Simulation summary

According to BLYP, Fe3VZr2 (R-3m) (spins 120° order) has a total magnetic moment per atom of 0.00 μB/atom.

According to r²SCAN, GaAlO3 (C2/c) (-1.6% biaxial strain in the (001) plane) has a unit-cell parameter a of 9.199 Å, a unit-cell parameter b of 8.343 Å, a lattice constant c of 5.056 Å, a crystal density of 4.994 g/cc, an average nearest-neighbor distance of 1.836 Å and a shortest Ga nearest-neighbour distance of 1.808 Å.

At the OFR2 level, InPd7 (I4/mmm) (at 5 GPa) shows a density of states N(E) averaged over approximately EF ± 0.2 eV of 1.204 states/eV per atom.

At the PET-OMat-S (machine-learned potential) level, RhIrCr4Si2 (P-4m2) (remark: without LO-TO splitting) shows a top zone-centre optical mode of 345 cm^-1.

According to PBEsol, AlIn2P3 (C2/m) (+2.25% biaxial strain in the (001) plane, other dimensions held) has a density of states N(E) averaged over approximately EF ± 0.2 eV of 0.322 states/eV per atom, an E(ε) − E(0) of 10.61 meV/atom and a mean biaxial stress (tension positive) of 3.667 GPa.

According to SevenNet-l3i5 (machine-learned potential), SnHgNa2Se4 (I-42m) has a heat of formation of -0.62 eV per atom.

According to HSE06, AuBSe2 (I-42d) has a computed minimum direct energy gap of 1.661 eV and a median optical transition energy of 5.278 eV.

At the LAK level, Al5ScB2N8 (P3m1) shows a mh* (harmonic average over directions) of 1.215 m_e.

At the WC level, PdNiSrSi (P-3m1) shows a heat of formation of -0.62 eV per atom.

At the LDA level, Zr2TaC (Cmmm) (on the lattice of TaTi2C) shows a density of states N(E) averaged over approximately EF ± 0.2 eV of 0.553 states/eV per atom and a ⟨vF⟩ of 4.415 10⁵ m/s.

According to rev-vdW-DF2, CIF3 (Cmc21) (remark: doubtful: two programs disagree under rev-vdW-DF2) has a volume of 19.6 Å3/atom.

At the PBEsol level, Au2Ti (I4/mmm) (+1.5% biaxial strain in the (110) plane, other dimensions held) (remark: doubtful) shows an E(ε) − E(0) of 8.752 meV/atom.